First-principles data

1. Mn2FeGa [Fm-3m], (110) surface, 6.1 Å film: HSE06 calculated energy band gap 0.0 eV